{"compound": "CrSnGeO6", "space_group": "P42nm", "system": "(100) surface, ending in 2 O over O", "method": "r2SCAN+U", "energy of filled surface states above the top of the valence band [eV]": 0.31, "half the trace of the surface stress tensor (tensile positive) [N/m]": 1.6}
{"compound": "MgTiF6", "space_group": "R-3", "system": "(11-20) surface, ending in half a plane of F over half a plane of F and F", "method": "r2SCAN", "energy of filled surface states above the top of the valence band [eV]": 1.06, "depth of empty surface states below the conduction band minimum [eV]": 0.28, "half the trace of the surface stress tensor (tensile positive) [N/m]": 0.2}
{"compound": "NaInO2", "space_group": "R-3m", "system": "(0001) surface, ending in half a plane of Na over O", "method": "r2SCAN", "energy of filled surface states above the top of the valence band [eV]": 0.13, "half the trace of the surface stress tensor (tensile positive) [N/m]": -0.9}
{"compound": "B2 Cd1 F1 K1 O6 Zn2", "space_group": "P-31c, trigonal", "system": "(11-20) slab, O-terminated, with O beneath", "method": "r2SCAN", "energy of filled surface states above the top of the valence band [eV]": 0.98, "half the trace of the surface stress tensor (tensile positive) [N/m]": 0.7}
{"compound": "F7 Sr1 Ta1", "space_group": "P2_1/m, monoclinic", "system": "(10-1) slab, F-terminated, with 2 F, F, Ta, Sr and 2 F beneath", "method": "r2SCAN", "energy of filled surface states above the top of the valence band [eV]": 0.55, "half the trace of the surface stress tensor (tensile positive) [N/m]": 0.7}
{"compound": "cristobalite-type BAsO4", "space_group": "I-4", "system": "(100) surface, ending in O over O", "method": "r2SCAN", "energy of filled surface states above the top of the valence band [eV]": 1.31, "half the trace of the surface stress tensor (tensile positive) [N/m]": 0.2}